Compound  System  Method  Remark  Bader charge of Ru (ground state) [e]  Bader charge of Ru (with the core hole, counting its charge) [e]
clean Ru(0001)  surface Ru atom (bonded to 9 Ru, and to 2 C of the adsorbate; level with the adsorbate-free surface's top heavy atom; one of 2 alike) beside intact adsorbed Ru(EtCp)2, surface concentration Γ = 0.99 nm⁻²  r2SCAN on r2SCAN+rVV10 geometries  at best metastable, as a reacted form is lower  0.06  -0.22